1. Ti2TaMoC3 [P-1], P-1 order with 80% unlike pairs: DFT-PBEsol formation energy from the elements -0.69 eV/atom
2. tetragonal ordered ZnGe0.5Si0.5N2 [I-42m, #121]: DFT (LDA) (remark: doubtful: it includes the strain energy of another functional's geometry) formation energy from the elements -0.72 eV/atom
3. orthorhombic AlGa3NP3 [Amm2, #38]: r²SCAN+rVV10 (remark: doubtful: it includes the strain energy of another functional's geometry) formation energy from the elements -0.50 eV/atom
4. tetragonal BaSb2Zn [P4/nmm, #129]: MACE-MPA-0 (machine-learned potential) formation energy from the elements -0.61 eV/atom
5. monoclinic Pt2SSe5Sn [Cm, #8]: rev-vdW-DF2 formation energy from the elements -0.40 eV/atom
6. cubic Al4CdCoO8 [F-43m, #216]: DFT-HSE06 formation energy from the elements -2.64 eV/atom
7. trigonal S6Sn2Ti [P-31m, #162]: vdW-DF formation energy from the elements -0.85 eV/atom
8. hexagonal Ir2Nb [P6/mmm, #191]: DFT-HSE06 formation energy from the elements -0.34 eV/atom
9. cubic CuGaS2 [F-43m, #216]: SevenNet-0 (machine-learned potential) formation energy from the elements -0.51 eV/atom
10. tetragonal FeNi3Y4 [I4/mmm, #139]: mBEEF (remark: doubtful: it includes the strain energy of another functional's geometry) formation energy from the elements -0.20 eV/atom
11. tetragonal Co3Fe4Mn [I4/mmm, #139]: BEEF-vdW (remark: doubtful: it includes the strain energy of another functional's geometry) formation energy from the elements 0.02 eV/atom
12. rhombohedral Hf3PdPtZr3 [R3, #146]: PET-OMat-S (machine-learned potential) formation energy from the elements -0.42 eV/atom
13. MgCdB4 [Cm]: PET-MAD-S 1.6 (machine-learned potential) formation energy from the elements 0.13 eV/atom
14. rhombohedral CrHgO2 [R-3m, #166]: TM (remark: doubtful: it includes the strain energy of another functional's geometry) formation energy from the elements -1.46 eV/atom
15. tetragonal As2AuCuO2Se2 [P-4m2, #115]: DFT-PBEsol formation energy from the elements -0.32 eV/atom
16. tetragonal GdPtSi [I41md, #109]: DFT-PBEsol formation energy from the elements -1.18 eV/atom